Computed values

Task: estimate the DFT-r2SCAN result for InAl3As4 [Pm].
Answer: V/N 24.1 Å³ per atom

Q: What does optB88-vdW give for TiPdSi2 [#11] (at 6 GPa)?
A: The V/N is 14.8 Å³ per atom.

Task: estimate the PET-OMAD-S (machine-learned potential) result for ordered CdS0.75Se0.25 [#6].
Answer: V/N 25.5 Å³ per atom

Task: estimate the DFT-r2SCAN result for Hf3ZrO8 [P-4m2] (+1% biaxial strain in the (100) plane).
Answer: V/N 11.2 Å³ per atom

Q: What does DFT-r2SCAN give for TaMo3CN [Cm] (+2.25% biaxial strain in the (001) plane)?
A: The V/N is 12.8 Å³ per atom.

Task: estimate the DFT-PBEsol result for K2CuLaCl6 [#225] (at 2 GPa).
Answer: V/N 26.5 Å³ per atom

Q: What does DFT-PBE give for Cd3ZnSSe3 [#8] ((001) plane strained biaxially by +2%)?
A: The V/N is 28.0 Å³ per atom.

Q: What does PET-OMat-S (machine-learned potential) give for ordered InP0.5As0.5 [#115] ((100) plane strained biaxially by -2%)?
A: The V/N is 27.3 Å³ per atom.

Task: estimate the DFT-PBEsol result for Pb3Ag3AsP2 [P-6].
Answer: V/N 21.3 Å³ per atom

Task: estimate the DFT-PBEsol result for Ta3NbSe16I2 [#22] (under uniaxial strain of -2% in the [001] direction).
Answer: V/N 25.5 Å³ per atom

Q: What does GFN1-xTB (tight binding) give for ordered Ga0.8Al0.2N [#119] ((100) plane strained biaxially by -0.75%)?
A: The V/N is 12.7 Å³ per atom.

Q: What does DFT-r2SCAN give for LaCuAl3 [#107]?
A: The V/N is 19.6 Å³ per atom.